First-principles data

Q: What does DFT-r2SCAN give for Ge$_2$OSi$_6$Y (R-3m, rhombohedral)?
A: The magnetization M is 0.00 μ_B/atom.

Q: What does HSEsol give for Ba$_6$ClNSn$_2$ (P2$_1$/c, monoclinic)?
A: The magnetization M is 0.00 μ_B/atom.

Task: estimate the DFT-r2SCAN result for the tantalum tungsten nickel boride Ta$_3$WNi$_4$B$_4$ (Pmm2, orthorhombic).
Answer: magnetization M 0.00 μ_B/atom

Q: What does DFT-PBEsol give for the hafnium titanium aluminum nitride HfTiAlN (P6$_3$mc, hexagonal)?
A: The magnetization M is 0.00 μ_B/atom.

Q: What does DFT-HSE06 give for Cs2MoSiN4 (F-43m)?
A: The magnetization M is 0.00 μ_B/atom.

Task: estimate the DFT-r2SCAN result for K6ThB48 (Pm-3m).
Answer: magnetization M 0.00 μ_B/atom

Task: estimate the DFT-r2SCAN result for DyFe2Co9 (P4/mbm) (remark: 4f moments left out).
Answer: magnetization M 1.75 μ_B/atom

Task: estimate the DFT-r2SCAN result for the copper molybdenum oxide CuMo$_2$O$_7$ (C2, monoclinic).
Answer: magnetization M 0.00 μ_B/atom

Task: estimate the r2SCAN+U result for the calcium magnesium molybdenum oxide Ca$_2$MgMoO$_6$ (P2$_1$/c, monoclinic).
Answer: magnetization M 0.00 μ_B/atom

Q: What does r2SCAN+D4 give for MoO$_5$S (P4/n, tetragonal)?
A: The magnetization M is 0.00 μ_B/atom.

Q: What does DFT-r2SCAN give for the Pd-Cu-In compound Pd$_5$Cu$_2$In$_2$ (Cmmm, orthorhombic)?
A: The magnetization M is 0.00 μ_B/atom.

Task: estimate the r2SCAN+D4 result for Si2Te3 (P-31m).
Answer: magnetization M 0.00 μ_B/atom

Task: estimate the DFT-PBEsol result for the titanium niobium tungsten carbide Ti$_3$NbW$_2$C$_6$ (C2/m, monoclinic).
Answer: magnetization M 0.00 μ_B/atom

Q: What does DFT-r2SCAN give for Tl3VO4 (P63)?
A: The magnetization M is 0.00 μ_B/atom.

Q: What does r2SCAN+rVV10 give for SrPb4SeS4 (I4/m)?
A: The magnetization M is 0.00 μ_B/atom.

Task: estimate the DFT-r2SCAN result for Fe2IrH6 (R-3m) (remark: the magnetic order is undecided).
Answer: magnetization M 0.78 μ_B/atom